ordered Hf0.5Ti0.5Ru in No. 123 / r2SCAN (remark: metallic, and in good metals electrons carry most of the heat) / electronic contribution to the thermal conductivity at 300 K (Wiedemann–Franz law): 120 W/m-K / ratio of bulk to shear moduli (K/G): 1.99 / P-wave velocity VP: 5.65 km/s / vt: 3.10 km/s / average elastic wave velocity vm: 3.46 km/s / θD: 411 K / theoretical minimum κL: 1.1 W/m-K
Hf3Ga in No. 221 / r2SCAN / Fermi-level density of states: 0.73 per eV per atom
CsGa(SeO4)2 in No. 12 / r2SCAN / 5p orbital population per Cs atom (occupied states): 6.0 / band center ε_5p − E_VBM of occupied Cs states: -5.20 eV / 4s orbital population per Ga atom (occupied states): 0.5 / band center ε_4s − E_VBM of occupied Ga states: -7.23 eV / 4p orbital population per Ga atom (occupied states): 0.8 / band center ε_4p − E_VBM of occupied Ga states: -5.28 eV
K3TeO4F in No. 215 / r2SCAN / nearest-neighbour Te–O distance: 1.82 Å / nearest-neighbour K–O distance: 2.73 Å / nearest-neighbour K–F distance: 2.83 Å
Ba2Au3In4Sb in P-4m2 / r2SCAN / intensity reflection coefficient at 450 nm: 55 % / intensity reflection coefficient at 550 nm: 54 % / intensity reflection coefficient at 633 nm: 55 % / intensity reflection coefficient at 650 nm: 55 %
GdCrI6 in No. 5 / r2SCAN+U+rVV10 / total magnetic moment per atom: 1.25 μB per atom
K3AgCo2Cl8 in No. 164 / r2SCAN+U+rVV10 / effective mass of electrons in the (001) plane: 9.6 m_0 / effective electron mass in the c direction: 12 m_0
NdCo12B6 in No. 166 / r2SCAN / ρλ along the worst axis: 18.0 ×10⁻¹⁶ Ω m² / spin polarization of the current: 55 %